First-principles data

* orthorhombic Li2MnBr2Cl2 (Pmm2), m/n superlattice, m = 2, n = 2: PBEsol+DMFT long-time d-shell moment in the paramagnet (maximum over sites) 4.858 Bohr magnetons, largest instantaneous d-shell magnetic moment 4.872 Bohr magnetons
* tetragonal LaCoCuSi2 (P4/nmm): PBEsol+DMFT long-time d-shell moment in the paramagnet (maximum over sites) 0.167 Bohr magnetons, largest instantaneous d-shell magnetic moment 1.376 Bohr magnetons, quasiparticle mass enhancement 1/Z 1.194